MgS/Mg0.5625Cd0.4375S interface, strained to Mg0.5625Cd0.4375S (001); HSE06 + spin-orbit coupling; conduction band discontinuity ΔE_c (positive if higher in Mg0.5625Cd0.4375S): -0.761 eV; valence band discontinuity ΔE_v (positive if higher in MgS): -0.398 eV; computed energy gap of MgS: 4.43 eV; computed energy gap of Mg0.5625Cd0.4375S: 3.27 eV
ε-Ti2N (space group P42/mnm), partner: sapphire(0001), face: (1 0 1); r2SCAN+rVV10; work of adhesion to sapphire(0001) (r2SCAN+rVV10): 2.15 J/m^2
tetragonal TeO₂ (100)/tetragonal CoF₂ (100) interface; r2SCAN+rVV10 with HSE06 band edges; valence band discontinuity ΔE_v (positive if higher in TeO₂): -0.349 eV; conduction band discontinuity ΔE_c (positive if higher in TeO₂): -1.19 eV
cubic Cu (111)/orthorhombic Ca₂SiO₄ (110) interface; r2SCAN+rVV10; shortest interatomic distance across the interface: 3.04 Å; dipole-induced potential shift at the interface: 1.90 eV
hexagonal CdS (10-10)/tetragonal ThOSe (001) interface; r2SCAN+rVV10; work of interfacial separation: 0.428 J/m^2; shortest interatomic distance across the interface: 2.95 Å; dipole-induced potential shift at the interface: 0.00687 eV
Fm-3m PbS(110) on I-42d ZnSnAs2(110), fit 2; r2SCAN+rVV10 with HSE06 band edges; valence band discontinuity ΔE_v (positive if higher in PbS): -0.172 eV; conduction band discontinuity ΔE_c (positive if higher in PbS): -0.372 eV
cubic Na₃OCl (100)/tetragonal InGaSb₂ (001) [zincblende (100)] interface; r2SCAN+rVV10 with HSE06 band edges; valence band discontinuity ΔE_v (positive if higher in Na₃OCl): -2.33 eV; conduction band discontinuity ΔE_c (positive if higher in Na₃OCl): 1.22 eV
ZrSe2 on Mo0.75W0.25S2; HSE06 with r2SCAN's spin-orbit shift; computed energy gap of Mo₀.₇₅W₀.₂₅S₂: 2.06 eV; computed energy gap of ZrSe₂: 1.08 eV
P6/mmm SrPd5(10-10) on I-42d AgGaSe2(110); r2SCAN+rVV10; shortest interatomic distance across the interface: 2.37 Å; dipole-induced potential shift at the interface: 0.397 eV
orthorhombic Cu₂MgSiS₄ (010)/rhombohedral NaInSe₂ (01-12) interface; r2SCAN+rVV10 with HSE06 band edges; valence band discontinuity ΔE_v (positive if higher in Cu₂MgSiS₄): 1.01 eV; conduction band discontinuity ΔE_c (positive if higher in Cu₂MgSiS₄): 2.34 eV
cubic SrHg (110)/rhombohedral GeTe (11-20) interface; r2SCAN+rVV10 (remark: this method failed a lab check: work of separation); work of interfacial separation: 1.25 J/m^2
AlP₀.₁₂₅As₀.₈₇₅/AlSb₀.₅P₀.₅ interface, strained to GaAs (001); HSE06 + spin-orbit coupling; conduction band discontinuity ΔE_c (positive if higher in AlSb0.5P0.5): -0.0478 eV; valence band discontinuity ΔE_v (positive if higher in AlP0.125As0.875): -0.758 eV; computed energy gap of AlP0.125As0.875: 1.97 eV; computed energy gap of AlSb0.5P0.5: 1.17 eV